Compound & Symmetry & Method & Result \\
\hline
Ag1 Ga2 Y2 & #127 & DFT (r2SCAN) & field gradient Vzz (Y) -6.10 ×10²¹ V/m²; field gradient's asymmetry (Y) 0.42; field gradient Vzz (Ag) 3.13 ×10²¹ V/m²; field gradient's asymmetry (Ag) 0.00; field gradient Vzz (Ga) -8.68 ×10²¹ V/m²; field gradient's asymmetry (Ga) 0.33 \\
Br6 H8 N2 Os1 & #139 & r²SCAN+rVV10 & volume 16 Å³ per atom \\
Pd3 Pt1 Sb4 Sr2 & #115 & DFT (r2SCAN) & electrons per atom (filled shells, Pd 4d) 9.4; band centre from the Fermi level (filled shells, Pd 4d) -3.36 eV; electrons per atom (filled shells, Pt 5d) 9.2; band centre from the Fermi level (filled shells, Pt 5d) -3.32 eV; electrons per atom (filled shells, Sb 5s) 1.7; band centre from the Fermi level (filled shells, Sb 5s) -9.71 eV \\
Hf2 Rh1 V3 & #166 & DFT (r2SCAN) & shear modulus 73.7 GPa; Young's modulus 195 GPa; Poisson ratio 0.32; density 10.5 g/cm³; hydrostatic bulk modulus 183 GPa; universal anisotropy index 0.16 \\
Ce1 Hf3 O8 & #2 & hybrid DFT (HSE06) & theoretical band gap 3.9 eV \\
perovskite KMgF$_{3}$ & - & DFT (r2SCAN) & mean Bader basin volume (K) 16.9 Å³; mean Bader basin volume (Mg) 4.4 Å³; mean Bader basin volume (F) 13.9 Å³ \\
Cr2VS4 & Cm & DFT (r2SCAN) & mean Bader basin volume (Cr) 9.6 Å³; mean Bader basin volume (V) 10.0 Å³; mean Bader basin volume (S) 21.7 Å³ \\
Cl8 Ge2 K1 Y1 & #2 & r²SCAN with spin–orbit coupling & r2SCAN gap with the coupling 3.83 eV \\
Br1 I2 In1 Sr1 & #63 & r²SCAN+rVV10 & hole mass (along b) 1.2 m_e; hole mass (along a) 1.4 m_e; hole mass (along c) 1.9 m_e \\
C1 Hf1 Se1 Zr1 & #186 & DFT (r2SCAN) & nearest neighbours (Hf–C) 2.30 Å; nearest neighbours (Zr–C) 2.35 Å; nearest neighbours (Hf–Se) 2.76 Å \\
Ga1 Mn1 Nb1 & #74 & DFT (r2SCAN) & states at the Fermi level 0.34 per eV per atom \\
Ga1 La4 O1 Sb1 & #63 & r²SCAN+rVV10 & mean Bader basin volume (La) 26.0 Å³; mean Bader basin volume (Ga) 38.1 Å³; mean Bader basin volume (Sb) 43.3 Å³; mean Bader basin volume (O) 12.7 Å³ \\
In5 Pt2 Y1 & #71 & DFT (r2SCAN) & bulk modulus 95 GPa \\
TiF & R-3m & r²SCAN+U+rVV10 & net magnetic moment 0.0 μB per atom \\
SrPtZn2 & Cmcm & DFT (r2SCAN) & shear modulus 21.1 GPa; Young's modulus 55.7 GPa; Poisson ratio 0.32; density 7.96 g/cm³; hydrostatic bulk modulus 49.0 GPa; universal anisotropy index 0.64 \\
Au1 Pd2 Sc5 & #140 & DFT (r2SCAN) & states at Fermi level with spin-orbit coupling 0.82 per eV per atom \\